Calculated properties

## Cu3Ti2W2 [#156]
HSE06 results
electronic density of states near the Fermi level (within about 0.2 eV): 0.538 states/eV per atom